Computed values

O/Ru(10-10) at a coverage of 2.2 atoms/nm², recoil ejection of O from the surface, one trajectory with 6.315 eV imparted along the outward normal to the topmost atom, O, held to the surface by 3 O-Ru bonds, 0.92 nm² surface cell at 0 K by r2SCAN molecular dynamics => O kinetic energy perpendicular to the surface at 6.38 fs 4.94 eV, O kinetic energy perpendicular to the surface at 14.24 fs 2.74 eV, O kinetic energy perpendicular to the surface at 24.53 fs 1.56 eV, O kinetic energy perpendicular to the surface at 37.46 fs 0.87 eV, O kinetic energy perpendicular to the surface at 55.93 fs 0.49 eV, O kinetic energy perpendicular to the surface at 76.79 fs 0.33 eV